Computed values

Task: estimate the LAK on r2SCAN geometries result for an In atom (bonded to 5 O; 3.85 Å from the defect) at interstitial H (charge -1; as H on metal; nearest metals Ga at 1.6 Å, Zn at 2.3 Å, Zn at 2.5 Å, In at 3.1 Å and Ga at 3.1 Å) in amorphous InGaZnO4 (cooled at 270 K/ps) (remark: such values missed their lab check, which had only other elements; a learned potential made the glass; usually not the lowest form at this charge).
Answer: ¹¹⁵In C_Q -277 MHz

Task: estimate the rev-vdW-DF2 result for cleavage of hydrogen from surface-bound CH3CH2CH3, with CH3CH2CH2 and H both staying adsorbed, on tetragonal WSi2(112) terminated by silicon (remark: this method missed its lab check).
Answer: reaction barrier measured from the adsorbed reactant 1.41 eV and transition-state level on the energy profile, with the gas-phase reactant as zero 1.08 eV

Task: estimate the DFT-HSE06 result for an O–H defect pair (O(i)–H(i)) in α-quartz silica (P3221, No. 154) (total spin moment of 1 μB in the 0 charge state and 0 μB in the -1 charge state, with a metastable structure in the 0 charge state) (remark: one vibration describes it poorly; such barriers missed their lab check, and real ones can be far lower).
Answer: activation barrier for capture of an electron at charge 0, Marcus model 1.29 eV

Task: estimate the transition-state theory on r2SCAN+rVV10 result for bis(cyclopentadienyl)ruthenium adsorbed on bare C54-phase TiSi2(001) (1.57 nm² surface unit cell) (remark: not checked against measurements; includes a rearrangement of the surface; the adsorbed molecule has a nearly broken bond; the slab has a lower form).
Answer: molecular desorption activation energy from the local Arrhenius slope at 250 °C 2.20 eV, log10 A (s⁻¹), molecular desorption, 250 °C 16.8, log10 of the rate coefficient for molecular desorption in s⁻¹ at 150 °C -9.5, log10 of the rate coefficient for molecular desorption in s⁻¹ at 250 °C -4.4, log10 of the rate coefficient for molecular desorption in s⁻¹ at 350 °C -1.0 and log10 of the rate coefficient for molecular desorption in s⁻¹ at 450 °C 1.4

Task: estimate the rev-vdW-DF2//r2SCAN+rVV10 result for AlMe2Cl adsorbed on fluorinated wurtzite ZnO(0001), with 5.6 bridging F per nm² (coverage 0.92 per nm², reacted: split into AlC2H6 (on F and Zn) and Cl (on Zn), 1 Al-Cl bond opened) (remark: not checked against measurements; the slab has an unscreened polarization field; counts from the monomer, though the vapour can be largely dimers; other products may be lower).
Answer: adsorption energy with surface reaction, referenced to the gas-phase molecule (exothermic negative) -3.11 eV

Q: What does DFT-r2SCAN give for polar orthorhombic (Pca21) Hf0.5Zr0.5O2 with Ce on 6.25% of the cation sites ((001) film at -3% biaxial strain, one quasi-random Hf15Zr15Ce2O64 cell, single domain, axis 1 the long one and 3 along the polarization as counted from fluorite) (remark: not checked against measurements)?
A: The elastic stiffness C11 is 461 GPa, the elastic stiffness C22 is 402 GPa, the elastic stiffness C33 is 432 GPa, the elastic stiffness C23 is 164 GPa, the elastic stiffness C13 is 150 GPa and the elastic stiffness C12 is 214 GPa.

Task: estimate the rev-vdW-DF2 result for the elementary step Mo(cyclo[CCHCHCHCHCH])(C6H6)(ads) → Mo(C6H6)(ads) + cyclo[CCHCHCHCHCH](ads) on the Mo(111) surface (remark: this method missed its lab check).
Answer: reaction barrier measured from the adsorbed reactant 0.19 eV

Q: What does RPBE//rev-vdW-DF2 give for the reaction CHCHC(C(C)(CH))CHCHC* → CHCHCCHCHC* + CHCC* on Ru(10-11)?
A: The reaction barrier measured from the adsorbed reactant is 1.05 eV.

Q: What does DFT-r2SCAN give for an O atom (bonded to 1 In and 2 Zn; 2.84 Å from the defect) at interstitial H (charge -1; as H on metal; nearest metals In at 1.8 Å, In at 2.1 Å, Ga at 3.3 Å, Zn at 3.4 Å and In at 3.6 Å) in amorphous phase of In-Ga-Zn-O with 2:2:1 cation stoichiometry (remark: not checked against measurements; a learned potential made the glass; usually not the lowest form at this charge; without the cell's charged background, about 0.2 eV higher per unit of positive charge; with the core hole its sign may differ)?
A: The O 1s binding energy shift in the initial-state approximation, relative to the O mean in the pristine film is -0.68 eV and the initial-state ΔBE(O 1s) vs. the same atom without the defect is -0.07 eV.

Task: estimate the r2SCAN+rVV10 result for an adsorbed gold cluster of 2 atoms on the clean Ti-terminated TiN(111) surface (minimum-energy configuration found, non-reacted with the surface) (remark: this method missed its lab check; the program warned about an electronic state; the slab's magnetism may be an artefact).
Answer: E_b = [n E_adatom/slab − E_cluster/slab − (n − 1) E_slab]/n 0.06 eV, detachment energy of one atom to an isolated adatom 0.12 eV, E_form per atom (vs. bulk metal) -0.78 eV and average binding energy per atom of the supported cluster, free-atom reference (positive = bound) 4.59 eV

Task: estimate the HSE06 + transition-state theory with a kT/h prefactor result for a Ga DB (As_2O back-bonded) near Al2O3/In0.5Ga0.5As(001) with cation termination (0.5 Å into the In0.5Ga0.5As from interface 1, the upper cation-terminated (001) face of In0.5Ga0.5As against Al2O3, total charge 0, reaction: Ga• + H2O → Ga-OH + H) (remark: one path at one site in one model; the dangling bond's spin starts on another atom; the released atom ends up bonded, not free; the reactants have a lower arrangement; not checked against measurements).
Answer: log10 of the ZPE-corrected forward rate constant in s⁻¹ at 125 °C 1.6 and log10 of the ZPE-corrected forward rate constant in s⁻¹ at 400 °C 6.5

Q: What does DFT-HSE06 give for Ru at an interstitial site in α-alumina (R-3c, No. 167) (N↑ − N↓ equivalent to 2 μB at q = +4 and 1 μB at q = +3) (remark: the same atoms are lower as another defect; it has rearranged away from the named sites; an unsure charge correction)?
A: The configuration-coordinate difference ΔQ between the q = +4 and q = +3 equilibrium geometries is 1.14 amu^½ Å and the largest atomic displacement between the +4 and +3 charge states is 0.10 Å.